{"compound": "monoclinic HZO", "space_group": "P2_1", "system": "W-on-Hf substitution, an ordered alloy", "method": "DD-RSH-CAM", "remark": "spin-orbit coupling matters here, and is left out; less sure for a partly filled d or f shell", "(2+/+) charge transition level above the VBM [eV]": 3.61, "(2+/+) charge transition level below the CBM [eV]": 3.14, "(+/0) charge transition level above the VBM [eV]": 3.92, "(+/0) charge transition level below the CBM [eV]": 2.82, "(0/-) charge transition level above the VBM [eV]": 5.25, "(0/-) charge transition level below the CBM [eV]": 1.49}
{"compound": "vacancy of P beside a vacancy of P across the layer in free-standing monolayer phosphorene", "method": "rev-vdW-DF2", "remark": "such values missed their lab check", "(0/-) charge transition level above the VBM [eV]": 1.31, "(0/-) charge transition level below the CBM [eV]": -0.53, "(0/-1) charge transition level relative to the vacuum level [eV]": -3.85}